DFT results

pseudocubic Si3P4 (space group P-43m), (211) surface by r²SCAN (remark: may be polar) → surface energy 1.02 J/m2
Gd7TiTa8O32 (space group C2) by HSE → calculated band gap 3.03 eV
tetragonal CdBeGe2As4 (space group I-4) by HSE → calculated least direct gap 1.10 eV, calculated band gap with spin-orbit coupling 0.90 eV, density 5.24 g/cm³, energy above competing phases 41 meV/atom
hexagonal BeTbP (space group P63/mmc), (10-12) surface by r²SCAN → work function 3.66 eV
Li4Ca2FeSiO8 (space group P-42m) by r²SCAN+U → density 3.13 g/cm³, energy above competing phases 52 meV/atom
tetragonal SnIr2TaScTe (space group P-4m2) by r²SCAN → net magnetic moment 0.00 μB/atom
rhombohedral Mg2Y2Si2Te (space group R-3m), (01-15) surface by r²SCAN+rVV10 → ionization energy 3.89 eV
monoclinic Zr2Sb2O7 (space group C2/c) by r²SCAN → density 5.72 g/cm³, energy above competing phases 85 meV/atom, cohesive energy 5.90 eV/atom
tetragonal NiCo3Si8 (space group P4/mmm) by r²SCAN → shear modulus 85 GPa, Young's modulus 221 GPa
trigonal Zr30In5CBi18 (space group P-31m) by GGA-PBEsol → shear modulus 59 GPa, Young's modulus 148 GPa
orthorhombic WY3O7 (space group Cmcm) by r²SCAN+U → density 6.50 g/cm³, energy above competing phases 15 meV/atom
tetragonal NbHfSc2Ba6O12Br2 (space group P4mm) by r²SCAN+rVV10 → shear modulus 51 GPa, Young's modulus 128 GPa
orthorhombic MoTaCsSe2S2 (space group Pmm2) by r²SCAN+rVV10 → density 6.10 g/cm³, energy above competing phases -6 meV/atom, cohesive energy 5.00 eV/atom
tetragonal ordered SrSmGa0.75Al0.25O4 (space group P4mm) by G0W0 from r²SCAN (remark: 4f levels left out) → calculated band gap by G0W0 3.88 eV
rhombohedral ordered Ge0.5Si0.5 (space group R-3m), (10-14) surface by r²SCAN → ionization energy 4.97 eV
monoclinic WTa2Bi2Cs2O12 (space group C2/m) by r²SCAN+rVV10 → mean surface energy of the equilibrium shape 0.49 J/m², share of the equilibrium shape on its main form of face 56 %, flatness of the equilibrium shape 2.52, elongation of the equilibrium shape 1.19, sphericity of the equilibrium shape 0.75, formation energy of a 5 nm particle -2.294 eV per atom
orthorhombic Ga2GeO5 (space group Pnnm) by a search for surface states (r²SCAN) → calculated reach of empty surface states into the gap 0.00 eV, calculated reach of filled surface states into the gap 1.49 eV, calculated part of the gap that surface states fill 1.49 eV
tetragonal AlKTe2 (space group I-42d), (102) surface by r²SCAN+rVV10 → surface energy 0.41 J/m2
monoclinic In2Tl2AuPt3BaK (space group Pm), (001) surface by GGA-PBEsol → surface energy 0.63 J/m2
monoclinic ordered Sn0.25Ge0.75Se (space group Pm), (100) surface, against: TiO2 by r²SCAN+rVV10 (remark: from the mean of two unlike faces) → semilocal ionisation energy 4.87 eV, semilocal electron affinity 3.90 eV
tetragonal NbNaSb (space group P4/nmm) by r²SCAN+rVV10 → volume 23.4 Å³/atom
monoclinic Ge12O3N14 (space group Cm), (100) surface by r²SCAN+rVV10 → surface energy 1.20 J/m2
trigonal Bi2Gd4O9 (space group P-3m1) by r²SCAN → density 9.04 g/cm³, cohesive energy 5.93 eV/atom
cubic Cu4MgLu (space group F-43m) by r²SCAN → calculated band gap 0.00 eV
hexagonal Y2NaS3 (space group P63/mmc), (10-10) surface by r²SCAN → work function 2.85 eV
trigonal Rh12GaSb11Se12 (space group P3), (10-10) surface by r²SCAN+rVV10 → surface energy 1.40 J/m2
rhombohedral ZrSbPS2 (space group R3m) by r²SCAN+rVV10 → density 4.18 g/cm³, energy above competing phases 54 meV/atom, cohesive energy 4.72 eV/atom
TiW2O6 (space group P42/mnm) by r²SCAN → density 8.69 g/cm³, energy above competing phases 61 meV/atom, cohesive energy 6.63 eV/atom, states at Fermi level 0.32 per eV per atom
triclinic Mg8Si7PoF48 (space group P-1) by HSE → calculated band gap 7.42 eV
rhombohedral Cd3SiO5 (space group R3m), (10-14) surface by r²SCAN → surface energy 0.90 J/m2
cubic Al6BeAs4Se4 (space group F-43m), Mg_Al center by the study of a defect (r²SCAN+rVV10, against HSE06's band edges, with one trapped carrier's self-interaction removed) → defect's formation energy in mid-gap, under the growth that favours it 0.95 eV
Lu6PtCl10 (space group P-1) by r²SCAN+rVV10 → volume 26.1 Å³/atom